First-principles data

Q: What does r²SCAN+rVV10 give for the neutral He interstitial (He_i) in GeWZr in No. 62 (24-atom simulation cell, with respect to the elemental phases) (remark: doubtful: it includes the strain energy of another functional's geometry)?
A: The energy of formation is 4.17 eV.

Q: What does rev-vdW-DF2 give for a substitutional P impurity at the C site (PC) in CHfN2Zr2 in No. 139 (1-in-5 replacement)?
A: The mean density of states in a window of roughly ±0.4 eV centred on E_F is 0.292 states/eV per atom.

Task: estimate the DFT (r2SCAN) result for a neutral Tl vacancy (VTl) in SiTe4Tl2Zn in No. 121 (32-atom simulation cell, with respect to the elemental phases).
Answer: energy of formation 1.28 eV

Task: estimate the N12 result for ordered Ta0.5Nb1.5Ga in No. 38.
Answer: enthalpy of formation -0.25 eV per atom

Q: What does r²SCAN+rVV10 give for a neutral Cu-on-Ti antisite (CuTi) in Al4CoCuTi2 in No. 166 (32-atom simulation cell, with respect to the elemental phases) (remark: doubtful: it includes the strain energy of another functional's geometry)?
A: The energy of formation is -1.54 eV.

Q: What does r²SCAN+SOC give for BiInRh in No. 216?
A: The mean density of states in a window of roughly ±0.2 eV centred on E_F is 0.397 states/eV per atom and the avg. Fermi velocity v_F is 7.028 10⁵ m/s.

Task: estimate the r²SCAN+rVV10 result for lead iron tantalate(100) surface in No. 87 (slab thickness = 8.4 Å) (remark: not the ground state).
Answer: valence band maximum below the vacuum level 5.59 eV

Q: What does MS0 give for the neutral O interstitial (O_i) in ordered GaP0.375As0.625 in No. 160 (48-atom simulation cell, with respect to the elemental phases) (remark: doubtful: it includes the strain energy of another functional's geometry)?
A: The energy of formation is -1.70 eV.

Task: estimate the BLYP result for V6IrRh in Pm-3 (remark: doubtful: it includes the strain energy of another functional's geometry).
Answer: energy of mixing ΔE_mix (reference states: V3Ir and V3Rh, both in space group Pm-3n) -1.182 meV/atom

Q: What does DFT (r2SCAN) give for the (110) surface of Rh2NiGe in Fm-3m (4.2 Å film)?
A: The total magnetic moment per atom is 0.53 μB/atom.

Q: What does DFT (r2SCAN) give for a substitutional S impurity at the Se site (SSe) in ordered CdSe0.5Te0.5 in No. 26 (1-in-8 replacement)?
A: The cell parameter a is 4.480 Å, the cell length b is 7.735 Å, the lattice constant c is 7.319 Å, the average bond length at the dopant site (4 nearest neighbors) is 2.577 Å and the change in average atomic volume is -0.769 %.

Task: estimate the DFT-PBEsol result for Al4Si(100) surface in No. 87 (slab thickness = 12.5 Å).
Answer: E_surf 1.14 J/m^2

Q: What does PET-OMat-S (machine-learned potential) give for TaPt in Pmma?
A: The G_VRH is 112.2 GPa, the aggregate Young's modulus Y (VRH) is 290.2 GPa, the isotropic Poisson ratio (VRH) is 0.293, the polycrystalline longitudinal elastic wave velocity v_l is 4.492 km/s, the speed of sound (shear waves, polycrystal) is 2.431 km/s and the elastic-constant Debye temperature T_D is 317.7 K.

Task: estimate the PET-MAD-S 1.6 (machine-learned potential) result for Ge4SeTe2S in Cm.
Answer: V/N 25.9 Å³ per atom

Task: estimate the DFT (r2SCAN) result for the (10-11) surface of Ta3C2 in R-3c (9.0 Å film).
Answer: workfunction 3.63 eV

Q: What does hybrid DFT (HSE06) give for the neutral He interstitial (He_i) in CaPb2Te3 in No. 164 (24-atom simulation cell, with respect to the elemental phases) (remark: doubtful: it includes the strain energy of another functional's geometry)?
A: The energy of formation is 0.77 eV.